MnO2 (manganese(IV) oxide) (P63/m) by r2SCAN+U → G 90.9 GPa, elastic modulus (E) 228 GPa
Co3Ni4Cu (I4/mmm) by r²SCAN → ρ_calc 9.14 g/cc, E_hull (compound itself excluded from the hull) 57 meV atom⁻¹, cohesive energy per atom 4.54 eV atom⁻¹, density of states at the Fermi energy 0.72 per eV per atom
KFe3O5 (R32) by r²SCAN → magnetization M 0.00 μB/atom
CaMnC (P42/mmc) by GGA-PBE → ρ_calc 3.48 g/cc, E_hull (compound itself excluded from the hull) 255 meV atom⁻¹, cohesive energy per atom 4.34 eV atom⁻¹, density of states at the Fermi energy 0.42 per eV per atom
KLuZnSe3 (Cmcm) by r2SCAN+rVV10 → ρ_calc 5.51 g/cc, E_hull (compound itself excluded from the hull) 15 meV atom⁻¹, cohesive energy per atom 4.14 eV atom⁻¹
Sm3Pt7Sb4 (C2/m) by r²SCAN → enthalpy of formation -0.97 eV atom⁻¹
EuBe3O4 (P-62c) by GGA-PBE → ρ_calc 4.89 g/cc, E_hull (compound itself excluded from the hull) 29 meV atom⁻¹, cohesive energy per atom 5.92 eV atom⁻¹
Cs2BaOsO6 (Fm-3m) by PET-MAD, harmonic (on a structure that the potential relaxed and DFT didn't) → lowest Γ-point optical phonon frequency from a machine-learned potential (negative if imaginary) 79 cm-1, highest zone-centre mode wavenumber from an ML force field neglecting LO/TO splitting 809 cm-1, minimum phonon frequency over cell-doubling q-points with a machine-learned interatomic potential (negative values denote imaginary frequencies) 57 cm-1, most negative phonon frequency (MLIP, 0 if no imaginary modes) 0 cm-1, maximum phonon frequency (machine-learning potential) 809 cm-1, ⟨ω_ph⟩ (ML potential) 270 cm-1
Mn3Os (Immm) by r²SCAN → ρ_calc 10.68 g/cc, cohesive energy per atom 4.53 eV atom⁻¹, density of states at the Fermi energy 0.39 per eV per atom
Hg4B6O11 (C2) by r2SCAN+rVV10 → magnetization M 0.00 μB/atom
YMoN2I2 (P21/m) by r2SCAN+D4 (remark: the magnetic order is undecided) → magnetization M 0.00 μB/atom
half-Heusler LiMgSb (F-43m) by r2SCANh → calculated minimum direct band gap 2.59 eV, bandgap calculated with spin–orbit coupling (SOC) 1.54 eV, ρ_calc 3.53 g/cc, E_hull (compound itself excluded from the hull) 218 meV atom⁻¹
Mn2O3 (manganic oxide) (C2/m) by r2SCAN+U+rVV10 → ρ_calc 4.96 g/cc, E_hull (compound itself excluded from the hull) 201 meV atom⁻¹ [expt.: Mn2O3 (phase not stated): density 4.9 g/cm³]
NaMnOF (P3m1), element: Mn by PBEsol+U+V (U and V by linear response) → highest PBEsol+U+V on-site magnetic moment 4.01 μB
La3Y4Th4 (I4/mmm) by r²SCAN → enthalpy of formation 0.07 eV atom⁻¹
CNS2F5 (P-1) by r2SCAN+D4 → magnetization M 0.00 μB/atom
KTlSe2 (I4/mcm) by r²SCAN → ρ_calc 5.63 g/cc, E_hull (compound itself excluded from the hull) -38 meV atom⁻¹, cohesive energy per atom 2.80 eV atom⁻¹
Cs2MnF5 (P4/mmm) by r2SCAN+U → ρ_calc 3.97 g/cc, E_hull (compound itself excluded from the hull) -28 meV atom⁻¹
Fr2NiPdF6 (P4/mmm) by r2SCAN+U → magnetization M 0.00 μB/atom
CoF4 (cobalt(IV) fluoride) (P21/c) by r2SCANh → enthalpy of formation -1.84 eV atom⁻¹
BiSbTeS2 (P21/c) by r2SCAN+D4 → ρ_calc 6.04 g/cc
Rb2CdFeF6 (Immm) by r2SCAN+U → ρ_calc 4.76 g/cc, E_hull (compound itself excluded from the hull) 0 meV atom⁻¹
layered hexagonal MgMoN2 by HSE → calculated E_gap 1.24 eV
PbWO4 (lead tungsten oxide) (P3121) by GGA-PBE → magnetization M 0.00 μB/atom